When PbGe3S4 [Pm, monoclinic] is calculated with r2SCAN+rVV10, the mass density is 5.197 g/cm3, the mean distance to the closest neighbouring atom is 2.451 Å, the lattice constant a is 4.396 Å, the lattice parameter b is 3.731 Å, the c lattice constant is 10.78 Å and the angle β between the conventional lattice vectors a and c is 90.18 degrees. When Ti2CoCu [P4/mmm, tetragonal] (+1% uniaxial strain along [100]) is calculated with PBE, the density of states N(E) averaged over approximately E_F ± 0.2 eV is 1.168 states/eV per atom and the average Fermi velocity is 2.680 10⁵ m/s. When HfNbNO3 [P21, monoclinic] is calculated with LDA, the calculated min. direct gap is 2.562 eV. We ran PBE on TaNb3S8 [P3m1] (remark: doubtful: it includes the strain energy of another functional's geometry) and found that its formation energy from the elements is -1.1 eV atom⁻¹. When 8H-SiC (+3% biaxial strain in the (10-10) plane, other dimensions held) is calculated with PET-OMat-S (machine-learned potential), the energy relative to the unstrained structure is 30.07 meV per atom and the average in-plane stress (tensile positive) is 14.34 GPa. When GeSiO4 [C2] (+1.6% biaxial strain in the (001) plane) is calculated with LDA, the longest Si–X distance (X = first-shell neighbor) is 1.627 Å and the strain component in the direction normal to (001) is -0.190 %. We ran r2SCAN on rhombohedral LiNbO3 [R3c, rhombohedral] (started as R3c) (remark: doubtful: it includes the strain energy of another functional's geometry) and found that its total energy with respect to the R-3 structure is -31.42 meV per atom. When Ni2MnGa [Fm-3m, cubic] (+1% biaxial strain in the (001) plane, other dimensions held) is calculated with PET-OMat-S (machine-learned potential), the energy relative to the unstrained structure is 2.319 meV per atom and the average in-plane stress (tensile positive) is 2.978 GPa.